Computed values

compound  system  functional  remark  result
free-standing (011) slab of monoclinic (P21/c) HfO₂ with 7 cation layers  no adsorbates  PBEsol on r2SCAN+rVV10 geometries  not checked against measurements  surface energy (mean of both faces) 1.79 J/m2; energy relative to the bulk monoclinic (P21/c) phase 595.3 meV per cation; magnitude of the difference between its faces' vacuum levels 0.47 eV
free-standing (010) slab of polar orthorhombic (Pca21) Hf₀.₅Zr₀.₅O₂ with 6 cation layers  polar axis c, Hf and Zr in alternate planes, with 1 × (3 O replaced by 2 N) on each face per 27 Å² cell  LDA on r2SCAN+rVV10 geometries  not checked against measurements  surface energy (mean of both faces, relative to the crystal and free NH3 and H2O at 0 K) 5.01 J/m2; energy relative to the bulk monoclinic (P21/c) phase and free NH3 and H2O at 0 K 1428.7 meV per cation; energy of the crystal that it was cut from relative to the bulk monoclinic (P21/c) phase 43.3 meV per cation; energy change from the bare film (per 3 O replaced by 2 N, taking up NH3 and giving off H2O, negative if favorable) 4.956 eV; magnitude of the difference between its faces' vacuum levels 1.25 eV
free-standing (100) slab of polar orthorhombic (Pca21) ZrO₂ with 8 cation layers  polar axis: c, adsorbates: none  one-shot HSE06 on r2SCAN+rVV10 orbitals and geometries  not checked against measurements  surface energy (mean of both faces) 1.38 J/m2; energy relative to the bulk monoclinic (P21/c) phase 339.2 meV per cation; energy of the crystal that it was cut from relative to the bulk monoclinic (P21/c) phase 62.4 meV per cation